Calculated properties

## otherwise H-terminated C(110) diamond surface, reaction BH2* → BH* + H* (decomposition of an adsorbed fragment; the group's H moves to a surface C atom that is bonded to its site) at two bonded surface atoms (C-BH2 and bare C), 1.07 nm² cell
r²SCAN+rVV10 results
remark: other bonds change too; the surface rearranged as it relaxed
saddle-point distance R(H···C) of the bond formed in the reaction: 1.51 Å
TS bond length of the scissile B-H bond: 1.32 Å
lower bound on the imaginary barrier frequency ω‡: 1166 cm^-1